First-principles data

According to PET-OMat-S (machine-learned potential), a neutral Hf monovacancy (VHf) in rhombohedral HfTi$_3$CrC$_5$ in No. 160 (40-atom cell, μ$_i$ = μ$_i$(pure element)) has a defect formation energy of 8.0 eV.
At the GGA-PBEsol level, monoclinic FeAsSe in No. 14 shows an E$_f$ of -0.4 eV atom⁻¹.
At the GAM level, MoReS4 in C2/m (remark: doubtful: it includes the strain energy of another functional's geometry) shows an E$_f$ of -0.3 eV atom⁻¹.
At the HSE06 level, monoclinic CuPdCo$_8$Ni in No. 8 (remark: doubtful: it relaxed to a cell whose proportions differ from the given one's by over 8%) shows a net spin moment of 1.6 μB per atom.
According to GGA-PBEsol, a neutral Sb antisite on the P site (SbP) in monoclinic BaSb$_2$P in No. 12 (32-atom cell, μ$_i$ = μ$_i$(pure element)) has a defect formation energy of 0.2 eV.
At the rVV10 level, In on the vanadium site (In$_\text{V}$) (site 2 of 2) in monoclinic TaV$_2$SnS$_8$ in No. 10 (1 out of 4) shows a ΔE$_{sub}$ of 1.6 eV.
At the SevenNet-0 (machine-learned potential) level, rhombohedral Ca$_4$Ag$_2$Ga(10-11) in No. 166 (film thickness 8.8 Å) shows a surface energy of 0.4 J/m^2.
At the HSEsol level, triclinic CsLiCdO$_2$(010) in No. 2 (film thickness 11.2 Å) shows a calculated E$_g$ of 2.6 eV.
According to HLE17, a 2D slab of monoclinic CoAlCl$_6$ in No. 5 (3-layer stack) has a conduction band minimum below the vacuum level of 7.4 eV.
According to r²SCAN, Sr3V2O5H2 in Immm (remark: not the ground state) has a density of electronic states g(E) within roughly 0.4 eV on either side of the Fermi level of 0.187 states/eV per atom, a degree of spin polarisation around E$_F$ of 99.43 % and a maximum spin magnetic moment on a single atom of 1.469 μ_B.
At the r²SCAN level, tetragonal Ta$_3$Nb$_4$(110) in No. 139 (film thickness 9.3 Å) shows a surface energy of 2.3 J/m^2.
At the SevenNet-l3i5 (machine-learned potential) level, Ta on the Pt site (TaPt) (4-fold site) in trigonal Pt$_2$Si in No. 157 (1 out of 18) shows a ΔE$_{sub}$ of 0.6 eV.
At the GGA-PBEsol level, orthorhombic Cs$_4$Ba$_2$Cl$_4$IBr$_3$ in No. 38 shows a volume per atom of 45 Å^3/atom.
According to GGA-PBEsol, a neutral V vacancy in VZn3Ga3 in R-3m (28-atom cell) has a density of electronic states g(E) within roughly 0.4 eV on either side of the Fermi level of 0.377 states/eV per atom.
According to mBEEF, monoclinic BiMnSe$_3$(100) in No. 11 (film thickness 12.0 Å) has a density of electronic states g(E) within roughly 0.2 eV on either side of the Fermi level of 0.264 states/eV per atom, a degree of spin polarisation around E$_F$ of 96.60 % and a maximum spin magnetic moment on a single atom of 3.989 μ_B.
According to GGA-PBEsol, Ga4Al2AsSb5 in C2 has a direction-averaged hole mass m$_h$ (harmonic mean) of 0.078 m0, a VRH shear modulus G of 31.99 GPa, an E$_{VRH}$ of 80.38 GPa, a Poisson's ratio (Voigt–Reuss–Hill average) of 0.256 and an empirically estimated Vickers hardness of 4.830 GPa.
At the GGA-PBEsol level, orthorhombic Hf$_3$NiGe$_2$(100) in No. 62 (film thickness 15.9 Å) shows a calculated E$_g$ of 0.0 eV.
At the r2SCAN+rVV10 level, rhombohedral FrKCl$_2$ in No. 166 shows a calculated largest eigenvalue gap in the neighborhood of the Fermi level of 5.064 eV and a calculated energy gap between occupied and unoccupied states of 5.064 eV.
According to GGA-PBEsol, Li on the Sn site (LiSn) in trigonal AuSnBi in No. 156 (1 out of 9) (remark: doubtful: it relaxed to a cell whose proportions differ from the given one's by over 8%) has a ΔE$_{sub}$ of -0.1 eV.
According to LDA, tetragonal Zr$_5$Ti$_4$Ir$_4$(110) in No. 87 (film thickness 7.5 Å) (remark: doubtful: it includes the strain energy of another functional's geometry) has a surface energy of 2.6 J/m^2.
At the HSE06 level, a neutral Zn antisite on the Ru site (ZnRu) (next to 6 Ru, 6 Ti and 2 Zn) in orthorhombic Ti$_5$Ru$_6$Zn in No. 71 (24-site supercell) shows a density of electronic states g(E) within roughly 0.4 eV on either side of the Fermi level of 0.291 states/eV per atom.
According to r2SCAN+SOC, trigonal LaAlSi$_2$(11-20) in No. 164 (film thickness 4.2 Å) has a density of electronic states g(E) within roughly 0.2 eV on either side of the Fermi level of 0.462 states/eV per atom.
According to LDA, tetragonal Cr$_3$Si$_4$(110) in No. 139 (film thickness 10.7 Å) has a density of electronic states g(E) within roughly 0.2 eV on either side of the Fermi level of 0.551 states/eV per atom.
According to r²SCAN, hexagonal Ca$_2$Pd$_6$Sb$_3$(10-10) in No. 189 (film thickness 6.6 Å) has a work function φ of 3.9 eV.